hybrid DFT (HSE06) run on TiTa4W5 (P4/mmm, no. 123), (110) surface, 4.5-Å-thick slab finished: work function = 4.70 eV
DFT (PBEsol) run on CoVS3 (P21/m, no. 11), (100) surface, 17.5-Å-thick slab finished: work function = 5.61 eV
TM run on HfPt3Pd4 (Immm, no. 71), (010) surface, 8.0-Å-thick slab finished: work function = 4.89 eV
PBEsol+SOC run on L12 UAl3, (111) surface, 9.7-Å-thick slab (remark: not the ground state; doubtful) finished: work function = 3.69 eV
vdW-DF-cx run on Au5Cu, (010)-oriented slab, approximately 8 Å in thickness, {11-20}-oriented in the parent hexagonal frame, silver in place of the outermost gold finished: work function = 4.16 eV
DFT (PBEsol) run on Zn2In2S5, neutral Zn vacancy (V_Zn) (site 1 of 2) in a sheet, 36 atoms/cell (remark: doubtful) finished: work function = 6.23 eV
DFT (PBEsol) run on MgAl2B6 (P6/mmm, no. 191), (10-10) surface, 9.1-Å-thick slab (remark: doubtful) finished: work function = 5.13 eV
hybrid DFT (HSE06) run on Fe5Si (Cmmm, no. 65), (010) surface, 5.9-Å-thick slab (remark: doubtful) finished: work function = 4.95 eV
hybrid DFT (HSE06) run on RuGa2 (Fddd, no. 70), (001) surface, 10.8-Å-thick slab finished: work function = 4.26 eV
DFT (PBEsol) run on PdNi4 (C2/m, no. 12), (001) surface, 5.3-Å-thick slab finished: work function = 4.69 eV
hybrid DFT (HSE06) run on LaRhIn2 (Cmcm, no. 63), (001) surface, 15.8-Å-thick slab finished: work function = 3.95 eV
DFT (PBEsol) run on AgCl, (001)-oriented slab, thickness ≈ 8 Å, Rb substituted for the outermost Ag finished: work function = 1.51 eV
HISS run on Y6Bi5Te (C2/m, no. 12), (010) surface, 13.2-Å-thick slab finished: work function = 3.66 eV
hybrid DFT (HSE06) run on Ti3CuAl2 (P2/m, no. 10), (001) surface, 6.8-Å-thick slab finished: work function = 4.18 eV
DFT (PBEsol) run on ordered BeSn0.5Si0.5P2 (I-4, no. 82), (100) surface, 13.1-Å-thick slab finished: work function = 4.96 eV
DFT (PBEsol) run on ordered Mg0.5Zn0.5La (P4/mmm, no. 123), (110) surface, 5.3-Å-thick slab finished: work function = 2.93 eV
hybrid DFT (HSE06) run on Hf3Rh2NiGa3 (P-62m), (10-10) surface, 6.1 Å film finished: work function = 3.97 eV
DFT (r2SCAN) run on CaCu4Zn2, (101)-oriented slab, slab thickness of about 8 Å, indexed in the ordered cell, Cu atoms nearest the surface replaced with Au finished: work function = 4.68 eV
DFT (PBEsol) run on delafossite YCuO2 (R-3m, no. 166), (10-10) surface, 4.1-Å-thick slab finished: work function = 4.57 eV
HSEsol run on Sc3GaO (P63/mmc), (10-10) surface, 21.0 Å film finished: work function = 4.00 eV
DFT (r2SCAN) run on Y6SbTe3S2 (C2/m, no. 12), (010) surface, 18.5-Å-thick slab finished: work function = 2.80 eV
DFT (LDA) run on BaCaZn (P4/nmm, no. 129), (101) surface, 11.1-Å-thick slab finished: work function = 1.71 eV
DFT (LDA) run on Ag8Ge, (100)-oriented slab, thickness ≈ 9 Å, Au substituted for the outermost Ag finished: work function = 5.17 eV
DFT (LDA) run on Ti2W (I4/mmm, no. 139), (110) surface, 13.5-Å-thick slab finished: work function = 4.75 eV